Simulation summary

Calculations on the reaction Ru(C6H6)(chd)(g) + 2 H2(g) → Ru(s) + C6H6(g) + 3 C2H4(g) (chd: 1,3-cyclohexadiene) with ωB97M(2) with measured sublimation enthalpies (remark: the same calculation in ωB97M-V missed its lab check) yield an enthalpy change of the reaction at 298 K of 0.31 eV.

With ωB97M-V with measured sublimation enthalpies, we obtain for the reaction RhF6(g) + 3 HCHO(g) → Rh(s) + 3 CO(g) + 6 HF(g) (remark: this method missed its lab check) an enthalpy change of the reaction at 298 K of -10.46 eV.

With CCSD(T) with measured sublimation enthalpies, we obtain for the reaction MoHCp(CO)3(g) + 3/4 CH3OH(g) → Mo(s) + CpH(g) + 3/8 CH2CHCCH(g) + 3/2 CO2(g) + 3/4 HCHO(g) an enthalpy change of the reaction at 298 K of 0.62 eV.

With ωB97M(2) with measured sublimation enthalpies, we obtain for the reaction Ir(EtCp)(chd)(g) + 29/2 O2(g) → Ir(s) + 13 CO2(g) + 11/2 H2(g) + 3 H2O(g) (chd: 1,3-cyclohexadiene) (remark: the same calculation in ωB97M-V missed its lab check) an enthalpy change of the reaction at 298 K of -60.65 eV.

Calculations on the net deposition reaction TaF5 (g) + 13⁄4 SiH3CH3 (g) -> TaSi2 (s) + 5⁄4 SiF4 (g) + 13⁄4 H2 (g) + 13⁄4 CH4 (g) with ωB97M-V with measured sublimation enthalpies and rev-vdW-DF2's formation energy of the solid (remark: this method missed its lab check) yield an enthalpy change of the reaction at 298 K of -4.03 eV.

Calculations on the reaction Ir(EtCp)(cod)(g) + Al(CH3)3(g) → IrAl(s) + 18/7 cyclo[C(CCH2)CHCHCHCH](g) + 51/7 H2(g) (cod: 1,5-cyclooctadiene) with ωB97M(2) with measured sublimation enthalpies and rev-vdW-DF2's formation energy of the solid (remark: the same calculation in ωB97M-V missed its lab check) yield an enthalpy change of the reaction at 298 K of 7.89 eV.

With ωB97M(2) with measured sublimation enthalpies and rev-vdW-DF2's formation energy of the solid, we obtain for the reaction 2 Co(CH2CHCH2)(CO)3(g) + SiHCl3(g) → Co2Si(s) + C2H4(g) + 2 C2H2(g) + 6 CO(g) + 3 HCl(g) (remark: the same calculation in ωB97M-V missed its lab check) an enthalpy change of the reaction at 298 K of 12.56 eV.

With ωB97M-V with measured sublimation enthalpies and rev-vdW-DF2's formation energy of the solid, we obtain for the reaction Ni(CH2CHCH2)Cp(g) + 2 SiH3CH3(g) → NiSi2(s) + 5 C2H2(g) + 6 H2(g) (remark: this method missed its lab check) an enthalpy change of the reaction at 298 K of 9.12 eV.

Calculations on the reaction 3 MoH2Cp2(g) + 1/3 Si3H8(g) → Mo3Si(s) + 6 CpH(g) + 4/3 H2(g) with ωB97M(2) with measured sublimation enthalpies and rev-vdW-DF2's formation energy of the solid (remark: the same calculation in ωB97M-V missed its lab check) yield an enthalpy change of the reaction at 298 K of -0.71 eV.

With ωB97M(2) with measured sublimation enthalpies and rev-vdW-DF2's formation energy of the solid, we obtain for the reaction Ti(CH3CH(CH3)O)4(g) + 2 SiH2Cl2(g) → TiSi2(s) + 4 CH3C(CH3)O(g) + 2 H2(g) + 4 HCl(g) (remark: the same calculation in ωB97M-V missed its lab check) an enthalpy change of the reaction at 298 K of 7.51 eV.